formula; symmetry; system; functional; remark; result
monoclinic zirconium dioxide; P21/c, no. 14; complex of an O vacancy and a C substitutional on O, charge 0, on the O site with 3 Zr at 2.05 to 2.16 Å and the O site with 4 Zr at 2.15 to 2.27 Å, atom: Zr with 5 O at 2.07 to 2.32 Å and 1 C at 2.09 Å, 2.1 Å from the defect; PBEsol ΔSCF on r2SCAN geometries; such values missed their lab check, which had only other elements; Zr 3d binding energy shift with respect to the pristine bulk -1.09 eV
HfZrO4; Pc; vacancy of Hf, polar orthorhombic phase, Hf and Zr in alternate (001) planes, charge -4, atom: Zr with 7 O at 1.96 to 2.43 Å, 3.6 Å from the defect; HSE06 ΔSCF on r2SCAN geometries; such values missed their lab check, which had only other elements; Zr 3d binding energy shift with respect to the pristine bulk -0.87 eV
orthorhombic Hf0.5Zr0.5O2(100) on amorphous SiO2; -; "Zr atom (bonded to 7 O at 2.04 to 2.25 Å; 6.3 Å into the orthorhombic Hf0.5Zr0.5O2 from the interface) in a stack"; r2SCAN ΔSCF on HSE06 geometries; "atoms' shifts narrowly missed their lab check; one small model of the interface; the alloy is an ordered stand-in"; Zr 3d XPS chemical shift referenced to the mean line in the interior of the orthorhombic Hf0.5Zr0.5O2 -0.01 eV